Computed values

r²SCAN+rVV10 gives a Ti atom (bonded to 4 Cl, and to N and 2 Ta of the surface) of intact adsorbed TiCl4 on uncovered, distorted (100) face of TaN in its cubic phase (surface concentration Γ = 0.65 nm⁻²) (remark: the thin slab distorts; the surface is metastable, as it has a lower form) a smallest bonded Ti–Cl distance of 2.39 Å, a maximum Ti–Cl bond length of 2.47 Å, a bond length between adsorbate Ti and surface N of 2.03 Å, a bond length between adsorbate Ti and surface Ta of 2.79 Å and a vertical offset Δz from the highest non-H atom of the pre-adsorption surface of 1.4 Å.